B3LYP-D4/C-PCM with no outer waters gives [Y(C2H4NO2)2(H2O)4]+ (solvent: water) (dodecahedral, singlet, ligand bound by 2 amine N and 2 carboxyl O; ligand, in any protonation state: glycinate) a distance from the Y center to the coordinated carboxyl oxygen of 2.300 Å, a minimum Y–N(amine) bond distance of 2.502 Å, a longest ligand Y–N(amino) bond distance of 2.508 Å, a minimum Y–O(H2O) bond distance of 2.424 Å and a max. yttrium–water bond length r(Y–O_w) of 2.448 Å.